First-principles data

r²SCAN+U predicts that monoclinic SrLa2CoO6 (space group C2/m) (remark: the magnetic order is undecided) has a largest atom-resolved magnetic moment of 2.59 μ_B, a μ0M of 0.00 T, an absolute value of the spin polarization at EF of 0.00 % and an energy of the lowest non-ferromagnetic order relative to the ferromagnetic state of -3 meV per magnetic atom. r²SCAN+U+rVV10 predicts that triclinic Y2BiNiO6 (space group P1) (remark: the magnetic order is undecided) has a largest atom-resolved magnetic moment of 1.68 μ_B, a μ0M of 0.06 T and an energy of the lowest non-ferromagnetic order relative to the ferromagnetic state of 0.0 meV per magnetic atom.